According to r2SCAN, a (2 0 1)-oriented Zr₂Ta₂C₃ surface [C2/m, no. 12] has an E_surf of 2.5 J m-2.